Computed values

1. CoV3Ta2 [R-3m, No. 166]: DFT-r2SCAN magnetization 0.21 T, DOS spin polarization at EF 36 %